Within SevenNet-l3i5 (machine-learned potential), titanium molybdenum nitride (TiMoN2) (I41/amd) is found to have a minimum optical phonon frequency ω_min at the Γ point (imaginary modes negative) of -215.0 1/cm.